Calculations on A15 Nb₃Ir with r2SCAN yield a magnetic moment of 0.0 μB/atom.
With r2SCAN, we obtain for UWC2 (space group Pnma) a density ρ of 14.60 g/cm^3, a ΔE vs. competing phases of -167 meV per atom, a cohesive energy of the solid of 7.54 eV per atom and a D(EF) of 0.60 per eV per atom.
Calculations on YSeS (space group P21/c) with HSE06 yield a calculated energy gap of 1.6 eV.
With r2SCAN+U, we obtain for CeNb₂O₆ (space group Cmmm, orthorhombic) a calculated energy gap of 0.0 eV.